DFT results

Compound, Symmetry, Functional, Computed VBM–CBM gap [eV]
Ni4AgSe8, "F-43m, cubic", HISS, 0.00